Computed values

According to LAK with a full core hole on r2SCAN geometries, an O atom (neighbours Ga at 1.87 Å (which has 4 O), Ga at 2.04 Å (5 O), Zn at 2.24 Å (5 O), In at 2.25 Å (6 O), Zn at 2.48 Å (3 O); 3.72 Å from the defect) at an O vacancy (charge 0; the missing O was bonded to 1 In and 2 Zn; nearest metals Zn at 1.4 Å, In at 1.7 Å, Zn at 1.8 Å, In at 3.2 Å and Zn at 3.5 Å) in amorphous InGaZnO4 (cooled at 270 K/ps) (1 eV broadening, energy scale calibrated to ZnO's measured peak) (remark: not checked against measurements; a learned potential made the glass; the structure isn't a minimum in HSE06) has a X-ray absorption cross-section σ at O K-edge peak 1 of 2 of 1.03 Mb and a maximum cross-section σ_max of O K-edge absorption peak 2 of 2 of 0.89 Mb.